Calculated properties

Formula  Symmetry  Theory  Refractive index n (λ → ∞)  ion-clamped dielectric constant  Optical constant n at 589 nm  Long-wavelength Δn  Δn(589 nm)  Threshold energy for direct absorption of 1 per micrometer [eV]
Sr8Bi4OF2  #139  r2SCAN+rVV10 shifted to the HSE06 gap  2.78  7.74  3.34  0.106  0.155  1.58